Calculations on Si on C's site near the interface of SiO2 on the polar faces of 4H-SiC (model 3) (3.0 Å into the 4H-SiC from interface 2, the C face, (000-1), of 4H-SiC against SiO2, at a site bonded to 4 Si) with hybrid DFT (HSE06) (remark: one site in one model; this method missed its lab check) yield an isotropic 29Si hyperfine splitting constant of the atom bearing the most spin density, in the +1 charge state of -10.9 MHz.